Computed values

AsCl5Mn4 (P-1)
functional: r2SCAN+U+rVV10
formation enthalpy: -1.21 eV/atom

Ar4CsKSe (P-6m2)
functional: HSE
calculated smallest direct band-gap energy E_g,dir: 2.52 eV

BrNTh (P4/nmm)
functional: r2SCAN+rVV10
density: 8.52 g/cm3
formation energy with respect to competing phases: -339 meV per atom
cohesive energy per atom: 6.48 eV/atom

BeZrN2 (beryllium zirconium nitride) (Pnma)
functional: r²SCAN
density: 5.69 g/cm3
cohesive energy per atom: 6.29 eV/atom